Computed values

LDA run on LaYFe2CSi2 (Cm) (remark: doubtful: it includes the strain energy of another functional's geometry) finished: energy of mixing from Y2Fe2CSi2 and La2Fe2CSi2 in the C2/m structure = 30.45 meV/atom